theta-Al2O3 in C2/m, (001) surface, 5.5 Å film by r2SCAN meta-GGA → ionization potential (IP) 6.8 eV
scheelite-type sodium perrhenate, (001)-oriented surface, 11.5 Å thin film by HSE06@PBE → ionization potential (IP) 9.2 eV
BaAg2TiSe4 in I222, (010) surface, 11.2 Å film by DFT (PBEsol) → ionization potential (IP) 5.5 eV
2H-SiC in P63mc, (11-20) surface, 6.2 Å film, hydrogen-capped by DFT (PBEsol) → ionization potential (IP) 5.3 eV
iron disulfide, (001) slab, thickness ≈ 8 Å, Se substituted for the outermost S by HSEsol → ionization potential (IP) 5.8 eV
Na2LiF3 in P-3m1, (10-10) surface, 5.5 Å film by HSE06@PBE → ionization potential (IP) 9.3 eV
diamond cubic Si in Fd-3m, (110) surface, 5.8 Å film, hydrogen-capped by DFT (PBE) → ionization potential (IP) 4.9 eV
2H-tungsten ditelluride in P63/mmc, hexagonal, nanosheet, 1L by DFT-LDA → ionization potential (IP) 5.0 eV
MoSe2, V substituting for Mo in a sheet, 14.3% V by r2SCAN meta-GGA → ionization potential (IP) 5.6 eV
GaAlAsBi in R3m, rhombohedral, (11-20)-oriented surface, 8.6 Å thin film by PBE+D3(BJ) → ionization potential (IP) 4.5 eV
WZ aluminum arsenide, (10-10)-oriented surface, 10.4 Å thin film by HSE06@PBE → ionization potential (IP) 5.8 eV [experimental value: AlAs (F-43m): ionisation energy = 6 eV]
cubic silver oxide in Pn-3m, cubic, (111)-oriented surface, 5.6 Å thin film by HSE06 hybrid DFT → ionization potential (IP) 6.1 eV
ordered Sn0.5Ge0.5O2 in Cmmm, orthorhombic, (010)-oriented surface, 13.1 Å thin film by DFT (PBEsol) → ionization potential (IP) 7.5 eV
cesium oxide in R-3m, rhombohedral, (11-20)-oriented surface, 10.6 Å thin film by r2SCAN meta-GGA → ionization potential (IP) 2.0 eV
aluminum sulfide in R-3c, rhombohedral, (10-10)-oriented surface, 5.2 Å thin film by r2SCAN meta-GGA → ionization potential (IP) 7.0 eV
ilmenite NiTiO3 in R-3, (0001) surface, 18.4 Å film by DFT (PBEsol) → ionization potential (IP) 6.8 eV
CdI2-type hafnium disulfide, nanosheet, 3 ML by PBE+D3(BJ) → ionization potential (IP) 6.3 eV
α-germanium telluride, (11-20)-oriented surface, 4.2 Å thin film by DFT (PBE) → ionization potential (IP) 4.6 eV
Sb2Se2Te in R-3m, sheet, 3 layers by DFT-LDA → ionization potential (IP) 5.3 eV
Ba2PCl in R-3m, rhombohedral, (11-20)-oriented surface, 6.8 Å thin film by DFT-LDA → ionization potential (IP) 3.1 eV
ordered CdS0.8Se0.2 in R3m, rhombohedral, (11-20)-oriented surface, 8.3 Å thin film by DFT (PBEsol) → ionization potential (IP) 5.9 eV
ordered Sn0.5Ge0.5 in P3m1, trigonal, (11-20)-oriented surface, H-capped slab of thickness 6.5 Å by DFT (PBEsol) → ionization potential (IP) 4.7 eV
ScInAlN3 in Imm2, orthorhombic, (010)-oriented surface, 6.7 Å thin film by WC → ionization potential (IP) 4.5 eV
yttrium tantalate in P21, monoclinic, (100)-oriented surface, 15.3 Å thin film by HSE06@PBE → ionization potential (IP) 8.0 eV